Relaxed structures from a DFT study of a neutral S atom on Si's site in clean Si(001)-2×1

They can include metastable forms and reference structures, such as a clean host or a free molecule. Learned potentials proposed many of the starting structures, and made any amorphous part.

A slab (H32SSi223), relaxed in r2SCAN+rVV10 with the first 64 atoms held:
256
Lattice="15.3748 0 0 0 15.3748 0 0 0 32.5" pbc="T T F"
H 1.133 1.922 6
H 2.711 1.922 6
H 4.977 1.922 6
H 6.554 1.922 6
H 8.82 1.922 6
H 10.398 1.922 6
H 12.664 1.922 6
H 14.242 1.922 6
H 1.133 5.766 6
H 2.711 5.766 6
H 4.977 5.766 6
H 6.554 5.766 6
H 8.82 5.766 6
H 10.398 5.766 6
H 12.664 5.766 6
H 14.242 5.766 6
H 1.133 9.609 6
H 2.711 9.609 6
H 4.977 9.609 6
H 6.554 9.609 6
H 8.82 9.609 6
H 10.398 9.609 6
H 12.664 9.609 6
H 14.242 9.609 6
H 1.133 13.453 6
H 2.711 13.453 6
H 4.977 13.453 6
H 6.554 13.453 6
H 8.82 13.453 6
H 10.398 13.453 6
H 12.664 13.453 6
H 14.242 13.453 6
Si 0 1.922 6.968
Si 3.844 1.922 6.968
Si 7.687 1.922 6.968
Si 11.531 1.922 6.968
Si 0 5.766 6.968
Si 3.844 5.766 6.968
Si 7.687 5.766 6.968
Si 11.531 5.766 6.968
Si 0 9.609 6.968
Si 3.844 9.609 6.968
Si 7.687 9.609 6.968
Si 11.531 9.609 6.968
Si 0 13.453 6.968
Si 3.844 13.453 6.968
Si 7.687 13.453 6.968
Si 11.531 13.453 6.968
Si 0 0 8.327
Si 3.844 0 8.327
Si 7.687 0 8.327
Si 11.531 0 8.327
Si 0 3.844 8.327
Si 3.844 3.844 8.327
Si 7.687 3.844 8.327
Si 11.531 3.844 8.327
Si 0 7.687 8.327
Si 3.844 7.687 8.327
Si 7.687 7.687 8.327
Si 11.531 7.687 8.327
Si 0 11.531 8.327
Si 3.844 11.531 8.327
Si 7.687 11.531 8.327
Si 11.531 11.531 8.327
Si 1.922 0 9.68
Si 5.767 0 9.689
Si 9.609 0 9.68
Si 13.453 0 9.688
Si 1.922 3.841 9.68
Si 5.77 3.841 9.691
Si 9.604 3.843 9.686
Si 13.453 3.841 9.688
Si 1.922 7.688 9.68
Si 5.765 7.688 9.682
Si 9.61 7.687 9.676
Si 13.453 7.687 9.689
Si 1.922 11.534 9.68
Si 5.77 11.535 9.69
Si 9.604 11.531 9.686
Si 13.453 11.533 9.688
Si 1.922 1.921 11.036
Si 9.614 1.922 11.04
Si 1.916 5.764 11.031
Si 5.746 5.775 11.048
Si 9.624 5.778 11.04
Si 13.458 5.764 11.046
Si 1.915 9.611 11.031
Si 5.744 9.602 11.046
Si 9.623 9.596 11.04
Si 13.457 9.61 11.047
Si 1.922 13.454 11.036
Si 9.613 13.452 11.04
Si 13.456 13.454 11.05
Si 5.766 1.922 11.054
Si 13.456 1.92 11.05
Si 5.765 13.453 11.054
Si 0.01 1.92 12.403
Si 3.835 1.919 12.402
Si 7.699 1.925 12.399
Si 11.528 1.919 12.403
Si 7.689 5.691 12.355
Si 0.009 5.763 12.403
Si 3.824 5.756 12.401
Si 11.533 5.757 12.404
Si 0.008 9.611 12.404
Si 3.824 9.619 12.401
Si 11.532 9.616 12.405
Si 7.684 9.686 12.353
Si 7.698 13.45 12.399
Si 0.01 13.454 12.402
Si 3.834 13.456 12.402
Si 11.527 13.455 12.403
Si 3.828 7.688 13.737
S 7.692 7.687 13.749
Si 11.526 7.686 13.744
Si 0.012 -0.001 13.764
Si 3.828 0 13.764
Si 7.701 0 13.767
Si 11.52 0 13.765
Si 0.019 3.841 13.761
Si 3.832 3.838 13.763
Si 7.706 3.837 13.787
Si 11.53 3.838 13.765
Si 0.016 7.686 13.757
Si 0.018 11.533 13.76
Si 3.831 11.537 13.764
Si 7.706 11.537 13.787
Si 11.529 11.536 13.765
Si 5.763 0 15.094
Si 9.611 -0.001 15.149
Si 13.453 -0.001 15.097
Si 5.765 3.831 15.097
Si 13.464 3.84 15.097
Si 5.705 7.689 15.134
Si 13.453 7.687 15.101
Si 5.765 11.544 15.098
Si 13.464 11.533 15.098
Si 1.92 0 15.15
Si 1.926 3.84 15.15
Si 9.625 3.832 15.154
Si 1.927 7.686 15.152
Si 9.707 7.683 15.224
Si 1.925 11.534 15.15
Si 9.624 11.54 15.153
Si 13.458 1.919 16.446
Si 5.792 5.75 16.441
Si 13.46 5.763 16.442
Si 5.79 9.626 16.442
Si 13.458 9.61 16.442
Si 13.458 13.454 16.447
Si 1.925 1.92 16.522
Si 5.769 1.914 16.45
Si 9.615 1.914 16.527
Si 9.606 5.742 16.531
Si 1.929 5.763 16.517
Si 1.927 9.61 16.516
Si 9.605 9.628 16.528
Si 1.924 13.454 16.522
Si 5.769 13.46 16.45
Si 9.614 13.458 16.527
Si 3.886 1.92 17.842
Si 7.653 1.919 17.844
Si 11.577 1.921 17.844
Si 15.34 1.921 17.843
Si 3.892 5.774 17.832
Si 11.582 5.768 17.842
Si 15.342 5.766 17.842
Si 3.89 9.6 17.832
Si 11.579 9.604 17.84
Si 15.341 9.607 17.841
Si 3.885 13.454 17.842
Si 7.652 13.455 17.844
Si 11.577 13.452 17.844
Si 15.339 13.453 17.843
Si 7.655 5.763 17.856
Si 7.655 9.611 17.855
Si 3.927 -0.001 19.203
Si 7.659 -0.001 19.206
Si 11.616 -0.001 19.203
Si 15.346 0 19.202
Si 3.889 3.846 19.195
Si 7.615 3.836 19.207
Si 11.571 3.842 19.203
Si 15.302 3.844 19.2
Si 3.933 7.687 19.199
Si 7.66 7.688 19.209
Si 11.614 7.686 19.202
Si 15.347 7.686 19.201
Si 3.888 11.528 19.195
Si 7.614 11.537 19.207
Si 11.568 11.529 19.201
Si 15.302 11.529 19.199
Si 1.954 0.001 20.442
Si 9.643 -0.001 20.444
Si 1.904 3.848 20.436
Si 9.589 3.843 20.445
Si 1.957 7.687 20.44
Si 9.643 7.687 20.448
Si 1.903 11.527 20.436
Si 9.589 11.531 20.446
Si 13.487 0 20.675
Si 5.742 3.842 20.675
Si 13.433 3.845 20.675
Si 5.799 7.688 20.678
Si 13.487 7.684 20.675
Si 5.741 11.53 20.675
Si 13.431 11.526 20.672
Si 5.798 15.372 20.675
Si 1.93 1.925 21.768
Si 9.615 1.92 21.773
Si 1.93 5.766 21.771
Si 9.613 5.764 21.776
Si 1.931 9.609 21.769
Si 9.615 9.61 21.776
Si 1.929 13.452 21.767
Si 9.616 13.453 21.776
Si 5.771 1.919 22.074
Si 13.46 1.922 22.076
Si 5.771 5.764 22.074
Si 13.459 5.764 22.08
Si 5.771 9.611 22.077
Si 13.459 9.606 22.076
Si 5.771 13.451 22.077
Si 13.459 13.45 22.072
Si 3.738 1.816 23.306
Si 11.425 1.819 23.309
Si 0.121 2.029 23.306
Si 7.804 2.023 23.306
Si 0.121 5.658 23.311
Si 7.802 5.659 23.309
Si 3.74 5.871 23.307
Si 11.423 5.867 23.312
Si 3.737 9.504 23.309
Si 11.426 9.504 23.311
Si 0.121 9.707 23.305
Si 7.805 9.716 23.311
Si 0.118 13.345 23.302
Si 7.805 13.346 23.311
Si 3.736 13.554 23.307
Si 11.427 13.557 23.31
Si 2.87 3.844 24.042
Si 10.538 3.842 24.04
Si 1.003 7.683 24.041
Si 8.673 7.686 24.044
Si 2.86 11.529 24.044
Si 10.553 11.532 24.046
Si 0.989 15.373 24.039
Si 8.682 15.372 24.042
Si 3.209 -0.001 24.753
Si 10.904 0.001 24.76
Si 0.651 3.841 24.761
Si 8.318 3.84 24.76
Si 3.223 7.687 24.762
Si 10.893 7.687 24.757
Si 0.637 11.528 24.752
Si 8.332 11.53 24.762

A slab (H32SSi223), relaxed in r2SCAN+rVV10 with the first 64 atoms held:
256
Lattice="15.3748 0 0 0 15.3748 0 0 0 32.5" pbc="T T F"
H 1.133 1.922 6
H 2.711 1.922 6
H 4.977 1.922 6
H 6.554 1.922 6
H 8.82 1.922 6
H 10.398 1.922 6
H 12.664 1.922 6
H 14.242 1.922 6
H 1.133 5.766 6
H 2.711 5.766 6
H 4.977 5.766 6
H 6.554 5.766 6
H 8.82 5.766 6
H 10.398 5.766 6
H 12.664 5.766 6
H 14.242 5.766 6
H 1.133 9.609 6
H 2.711 9.609 6
H 4.977 9.609 6
H 6.554 9.609 6
H 8.82 9.609 6
H 10.398 9.609 6
H 12.664 9.609 6
H 14.242 9.609 6
H 1.133 13.453 6
H 2.711 13.453 6
H 4.977 13.453 6
H 6.554 13.453 6
H 8.82 13.453 6
H 10.398 13.453 6
H 12.664 13.453 6
H 14.242 13.453 6
Si 0 1.922 6.968
Si 3.844 1.922 6.968
Si 7.687 1.922 6.968
Si 11.531 1.922 6.968
Si 0 5.766 6.968
Si 3.844 5.766 6.968
Si 7.687 5.766 6.968
Si 11.531 5.766 6.968
Si 0 9.609 6.968
Si 3.844 9.609 6.968
Si 7.687 9.609 6.968
Si 11.531 9.609 6.968
Si 0 13.453 6.968
Si 3.844 13.453 6.968
Si 7.687 13.453 6.968
Si 11.531 13.453 6.968
Si 0 0 8.327
Si 3.844 0 8.327
Si 7.687 0 8.327
Si 11.531 0 8.327
Si 0 3.844 8.327
Si 3.844 3.844 8.327
Si 7.687 3.844 8.327
Si 11.531 3.844 8.327
Si 0 7.687 8.327
Si 3.844 7.687 8.327
Si 7.687 7.687 8.327
Si 11.531 7.687 8.327
Si 0 11.531 8.327
Si 3.844 11.531 8.327
Si 7.687 11.531 8.327
Si 11.531 11.531 8.327
Si 1.921 -0.001 9.68
Si 5.766 0 9.688
Si 9.61 0 9.68
Si 13.453 0 9.688
Si 1.921 3.844 9.68
Si 5.765 3.844 9.688
Si 9.609 3.844 9.68
Si 13.453 3.844 9.688
Si 1.922 7.688 9.681
Si 5.766 7.687 9.688
Si 9.61 7.688 9.68
Si 13.453 7.687 9.688
Si 1.921 11.532 9.681
Si 5.765 11.531 9.688
Si 9.609 11.532 9.681
Si 13.453 11.531 9.688
Si 1.921 1.921 11.035
Si 5.766 1.922 11.049
Si 9.61 1.921 11.035
Si 13.453 1.922 11.049
Si 1.921 5.765 11.036
Si 5.765 5.765 11.05
Si 9.61 5.766 11.035
Si 13.453 5.766 11.05
Si 1.921 9.61 11.035
Si 5.765 9.61 11.05
Si 9.61 9.61 11.035
Si 13.453 9.609 11.049
Si 1.919 13.453 11.037
Si 9.611 13.453 11.036
Si 13.454 13.453 11.05
Si 5.765 13.453 11.05
Si 0.008 1.921 12.401
Si 3.835 1.921 12.399
Si 7.697 1.92 12.4
Si 11.524 1.922 12.401
Si 0.008 5.765 12.403
Si 3.834 5.765 12.4
Si 7.697 5.765 12.401
Si 11.524 5.765 12.401
Si 0.007 9.609 12.402
Si 3.834 9.611 12.4
Si 7.696 9.61 12.4
Si 11.524 9.61 12.401
Si 0.006 13.453 12.406
Si 3.834 13.454 12.4
Si 7.697 13.453 12.401
Si 11.525 13.453 12.402
Si 0.008 0.002 13.765
Si 3.827 0.001 13.76
Si 7.699 0 13.761
Si 11.518 0.001 13.761
Si 0.015 3.842 13.761
Si 3.832 3.842 13.758
Si 7.706 3.842 13.758
Si 11.524 3.843 13.76
Si 0.008 7.688 13.762
Si 3.826 7.688 13.758
Si 7.698 7.688 13.759
Si 11.516 7.688 13.759
Si 0.011 11.529 13.764
Si 3.831 11.532 13.759
Si 7.705 11.531 13.759
Si 11.524 11.532 13.761
Si 1.919 0 15.147
Si 13.448 0.003 15.099
Si 1.925 3.841 15.146
Si 5.77 3.84 15.085
Si 9.616 3.841 15.144
Si 13.458 3.842 15.096
Si 1.918 7.689 15.146
Si 5.76 7.69 15.088
Si 9.607 7.689 15.144
Si 13.448 7.688 15.095
Si 1.922 11.532 15.146
Si 5.768 11.535 15.086
Si 9.616 11.533 15.145
Si 13.455 11.529 15.102
Si 5.761 15.373 15.091
Si 9.609 15.373 15.146
Si 5.768 1.921 16.437
Si 5.765 5.762 16.428
Si 13.454 5.766 16.441
Si 5.763 9.615 16.433
Si 5.767 13.452 16.439
Si 13.452 13.456 16.446
Si 1.921 1.922 16.52
Si 9.617 1.919 16.515
Si 13.452 1.925 16.452
Si 1.92 5.764 16.514
Si 9.613 5.764 16.511
Si 1.917 9.61 16.517
Si 9.612 9.611 16.513
Si 13.446 9.604 16.452
Si 1.921 13.454 16.517
Si 9.614 13.453 16.519
Si 3.887 1.917 17.835
Si 7.654 1.911 17.829
Si 15.337 1.922 17.846
Si 3.885 5.763 17.827
Si 7.646 5.763 17.822
Si 11.571 5.762 17.838
Si 15.336 5.766 17.839
Si 3.882 9.619 17.831
Si 7.646 9.624 17.823
Si 15.333 9.608 17.844
Si 3.884 13.449 17.835
Si 7.65 13.451 17.835
Si 11.572 13.455 17.846
Si 15.336 13.459 17.84
Si 11.569 1.921 17.853
Si 11.562 9.606 17.852
Si 11.606 -0.001 19.213
Si 15.335 0.001 19.209
Si 3.877 3.845 19.19
Si 7.622 3.839 19.175
Si 15.296 3.848 19.201
Si 11.567 3.85 19.209
Si 3.917 7.689 19.175
Si 7.648 7.694 19.162
Si 11.599 7.673 19.207
Si 15.336 7.684 19.204
Si 3.885 11.533 19.204
Si 7.614 11.533 19.199
Si 11.563 11.534 19.206
Si 15.293 11.536 19.195
Si 3.928 15.369 19.192
Si 7.658 15.369 19.196
Si 1.955 0.002 20.432
Si 1.9 3.848 20.438
Si 9.574 3.821 20.448
Si 1.957 7.694 20.431
Si 9.605 7.704 20.431
Si 1.892 11.536 20.432
Si 9.583 11.528 20.448
Si 9.63 15.37 20.453
Si 5.757 3.802 20.645
Si 5.796 7.736 20.633
Si 13.476 0.004 20.69
Si 13.429 3.84 20.679
Si 13.472 7.683 20.677
Si 5.747 11.529 20.677
Si 13.428 11.537 20.671
Si 5.798 15.364 20.663
Si 9.643 5.768 21.726
Si 1.929 1.923 21.767
Si 9.626 1.909 21.788
Si 1.963 5.775 21.765
Si 1.93 9.615 21.765
Si 9.569 9.61 21.77
Si 9.601 13.447 21.785
Si 1.923 13.457 21.769
Si 5.749 5.774 21.955
Si 5.78 1.899 22.072
Si 13.443 1.929 22.096
Si 13.447 5.762 22.078
Si 5.796 9.617 22.091
Si 13.463 9.611 22.064
Si 5.777 13.451 22.08
Si 13.445 13.451 22.088
S 7.815 5.785 23.092
Si 3.747 1.803 23.305
Si 11.4 1.867 23.321
Si 0.119 2.03 23.312
Si 7.805 2.047 23.305
Si 0.133 5.66 23.31
Si 11.387 5.778 23.325
Si 3.787 5.877 23.338
Si 3.748 9.503 23.301
Si 7.83 9.553 23.321
Si 11.415 9.566 23.269
Si 0.119 9.715 23.312
Si 0.111 13.345 23.315
Si 7.8 13.34 23.339
Si 3.739 13.559 23.308
Si 11.411 13.566 23.329
Si 2.887 3.836 24.042
Si 1.013 7.688 24.045
Si 2.862 11.528 24.045
Si 1.001 15.373 24.047
Si 8.69 0.019 24.053
Si 10.5 11.551 24.053
Si 10.607 3.83 24.334
Si 10.566 7.691 24.399
Si 10.904 0.024 24.74
Si 8.229 3.969 24.724
Si 8.17 7.602 24.721
Si 8.293 11.457 24.716
Si 0.666 3.846 24.762
Si 3.238 7.701 24.776
Si 0.64 11.529 24.767
Si 3.223 15.37 24.769

A slab (H32SSi223), relaxed in r2SCAN+rVV10 with the first 64 atoms held:
256
Lattice="15.3748 0 0 0 15.3748 0 0 0 32.5" pbc="T T F"
H 1.133 1.922 6
H 2.711 1.922 6
H 4.977 1.922 6
H 6.554 1.922 6
H 8.82 1.922 6
H 10.398 1.922 6
H 12.664 1.922 6
H 14.242 1.922 6
H 1.133 5.766 6
H 2.711 5.766 6
H 4.977 5.766 6
H 6.554 5.766 6
H 8.82 5.766 6
H 10.398 5.766 6
H 12.664 5.766 6
H 14.242 5.766 6
H 1.133 9.609 6
H 2.711 9.609 6
H 4.977 9.609 6
H 6.554 9.609 6
H 8.82 9.609 6
H 10.398 9.609 6
H 12.664 9.609 6
H 14.242 9.609 6
H 1.133 13.453 6
H 2.711 13.453 6
H 4.977 13.453 6
H 6.554 13.453 6
H 8.82 13.453 6
H 10.398 13.453 6
H 12.664 13.453 6
H 14.242 13.453 6
Si 0 1.922 6.968
Si 3.844 1.922 6.968
Si 7.687 1.922 6.968
Si 11.531 1.922 6.968
Si 0 5.766 6.968
Si 3.844 5.766 6.968
Si 7.687 5.766 6.968
Si 11.531 5.766 6.968
Si 0 9.609 6.968
Si 3.844 9.609 6.968
Si 7.687 9.609 6.968
Si 11.531 9.609 6.968
Si 0 13.453 6.968
Si 3.844 13.453 6.968
Si 7.687 13.453 6.968
Si 11.531 13.453 6.968
Si 0 0 8.327
Si 3.844 0 8.327
Si 7.687 0 8.327
Si 11.531 0 8.327
Si 0 3.844 8.327
Si 3.844 3.844 8.327
Si 7.687 3.844 8.327
Si 11.531 3.844 8.327
Si 0 7.687 8.327
Si 3.844 7.687 8.327
Si 7.687 7.687 8.327
Si 11.531 7.687 8.327
Si 0 11.531 8.327
Si 3.844 11.531 8.327
Si 7.687 11.531 8.327
Si 11.531 11.531 8.327
Si 1.922 0 9.679
Si 5.766 0 9.688
Si 9.61 0 9.68
Si 13.453 0 9.688
Si 1.922 3.843 9.681
Si 5.765 3.843 9.688
Si 9.609 3.843 9.681
Si 13.453 3.843 9.688
Si 1.922 7.687 9.681
Si 5.766 7.687 9.688
Si 9.61 7.687 9.681
Si 13.453 7.687 9.688
Si 1.922 11.532 9.681
Si 5.765 11.531 9.688
Si 9.609 11.531 9.681
Si 13.453 11.532 9.688
Si 1.922 1.92 11.035
Si 5.765 1.921 11.05
Si 9.609 1.921 11.036
Si 13.453 1.921 11.05
Si 1.922 5.765 11.035
Si 5.765 5.765 11.05
Si 9.609 5.765 11.036
Si 13.453 5.765 11.05
Si 1.922 9.61 11.035
Si 5.765 9.61 11.05
Si 9.609 9.61 11.036
Si 13.453 9.61 11.05
Si 1.922 13.454 11.035
Si 5.765 13.454 11.05
Si 9.609 13.454 11.036
Si 13.453 13.454 11.05
Si 0.009 1.919 12.401
Si 3.835 1.92 12.402
Si 7.695 1.92 12.401
Si 11.523 1.921 12.401
Si 0.009 5.764 12.402
Si 3.835 5.765 12.402
Si 7.695 5.765 12.401
Si 11.523 5.765 12.401
Si 0.009 9.61 12.401
Si 3.835 9.61 12.402
Si 7.695 9.609 12.401
Si 11.523 9.611 12.401
Si 0.01 13.456 12.401
Si 3.835 13.455 12.402
Si 7.695 13.454 12.401
Si 11.523 13.454 12.401
Si 0.011 0 13.765
Si 3.828 0 13.764
Si 7.696 0 13.763
Si 11.515 0 13.762
Si 0.017 3.84 13.758
Si 3.833 3.842 13.76
Si 7.704 3.842 13.758
Si 11.522 3.842 13.76
Si 0.01 7.687 13.76
Si 3.826 7.688 13.76
Si 7.696 7.687 13.76
Si 11.514 7.688 13.759
Si 0.018 11.534 13.757
Si 3.833 11.534 13.76
Si 7.704 11.532 13.759
Si 11.522 11.533 13.76
Si 5.761 0 15.098
Si 9.605 0 15.149
Si 13.449 0 15.095
Si 1.925 3.84 15.146
Si 5.77 3.84 15.09
Si 9.613 3.841 15.145
Si 13.46 3.839 15.09
Si 1.917 7.688 15.147
Si 5.759 7.687 15.092
Si 9.605 7.688 15.144
Si 13.448 7.687 15.09
Si 1.925 11.535 15.146
Si 5.77 11.535 15.09
Si 9.613 11.534 15.145
Si 13.46 11.536 15.089
Si 1.92 0 15.153
Si 5.767 1.924 16.446
Si 13.453 1.92 16.444
Si 5.763 5.761 16.435
Si 13.456 5.762 16.433
Si 5.762 9.613 16.435
Si 13.456 9.613 16.433
Si 5.767 13.452 16.445
Si 13.453 13.454 16.444
Si 1.923 1.923 16.524
Si 9.609 1.922 16.52
Si 1.919 5.762 16.514
Si 9.609 5.763 16.512
Si 1.919 9.613 16.514
Si 9.609 9.612 16.512
Si 1.924 13.452 16.524
Si 9.609 13.453 16.52
Si 3.887 1.925 17.846
Si 7.649 1.924 17.844
Si 11.57 1.918 17.841
Si 15.334 1.921 17.843
Si 3.88 5.76 17.832
Si 7.645 5.76 17.829
Si 11.574 5.757 17.826
Si 15.333 5.764 17.837
Si 3.88 9.613 17.832
Si 7.645 9.615 17.829
Si 11.574 9.618 17.826
Si 15.333 9.612 17.837
Si 3.887 13.45 17.846
Si 7.649 13.453 17.844
Si 11.571 13.454 17.841
Si 15.334 13.453 17.843
Si 3.929 0 19.202
Si 7.653 0.001 19.204
Si 11.608 -0.001 19.204
Si 15.337 0 19.204
Si 3.883 3.849 19.208
Si 7.611 3.848 19.203
Si 11.566 3.841 19.197
Si 15.288 3.845 19.199
Si 3.916 7.687 19.178
Si 7.644 7.687 19.174
Si 11.629 7.687 19.163
Si 15.341 7.688 19.194
Si 3.883 11.526 19.206
Si 7.611 11.528 19.202
Si 11.567 11.533 19.199
Si 15.288 11.531 19.201
Si 1.952 -0.001 20.435
Si 9.634 0 20.448
Si 1.889 3.845 20.436
Si 9.586 3.842 20.446
Si 1.952 7.688 20.43
Si 9.647 7.686 20.373
Si 1.89 11.53 20.436
Si 9.585 11.532 20.445
Si 5.78 7.686 20.645
Si 5.797 0.003 20.681
Si 13.418 3.846 20.677
Si 5.747 3.851 20.685
Si 13.479 7.69 20.66
Si 5.747 11.524 20.683
Si 13.419 11.529 20.679
Si 13.477 15.373 20.679
Si 9.627 5.794 21.723
Si 9.623 9.579 21.721
Si 1.916 1.922 21.767
Si 9.603 1.923 21.784
Si 1.918 5.768 21.768
Si 1.919 9.607 21.767
Si 1.92 13.452 21.768
Si 9.602 13.452 21.784
Si 5.764 1.927 22.085
Si 13.442 1.922 22.081
Si 5.76 5.792 22.077
Si 13.435 5.778 22.069
Si 5.759 9.582 22.072
Si 13.436 9.599 22.073
Si 5.763 13.449 22.081
Si 13.444 13.452 22.086
Si 7.853 5.751 23.219
Si 7.85 9.619 23.218
Si 3.726 1.818 23.314
Si 11.411 1.816 23.331
Si 0.104 2.025 23.313
Si 7.791 2.055 23.329
Si 0.097 5.663 23.307
Si 3.727 5.879 23.32
Si 11.39 5.898 23.299
Si 3.727 9.494 23.318
Si 11.386 9.478 23.297
Si 0.101 9.714 23.308
Si 0.109 13.343 23.315
Si 7.788 13.323 23.327
Si 3.729 13.561 23.316
Si 11.41 13.557 23.332
Si 2.843 3.847 24.047
Si 10.537 3.863 24.019
Si 0.981 7.687 24.049
Si 10.525 11.513 24.013
Si 8.662 0 24.083
Si 2.855 11.529 24.051
Si 0.99 15.373 24.053
S 8.297 7.686 24.376
Si 8.325 3.94 24.702
Si 8.313 11.435 24.698
Si 3.212 0.002 24.773
Si 10.885 0 24.774
Si 0.62 3.847 24.761
Si 3.199 7.688 24.78
Si 10.694 7.688 24.796
Si 0.632 11.526 24.767
